First-principles data

wurtzite-type Zn₀.₆₇Mg₀.₃₃O containing 4.17 at.% substitutional selenium on an anion basis (relaxed lattice parameters and positions (zero stress), one Zn₃₂Mg₁₆O₄₆Se₂ SQS, no configurational averaging) was studied in GGA-PBEsol (remark: not checked against measurements), where its piezoelectric coupling coefficient k_t^2 equals 11.8 %.